First-principles data

Sn3N4 (space group P31c, trigonal)
functional: r2SCAN
conduction-band effective mass: 0.12 m_0